DFT results

orthorhombic Ba(OH)2·3H2O in Pnma, #62; r2SCAN+rVV10; CBM effective mass 0.46 m_e
cubic ordered In0.875Al0.125As in F-43m, #216; r2SCAN+rVV10; modulus of rigidity (G) 30.1 GPa; elastic modulus 77.6 GPa; Poisson's ratio (μ) 0.29; density ρ 5.42 g cm⁻³; bulk modulus 62.0 GPa; universal anisotropy factor A_U 0.67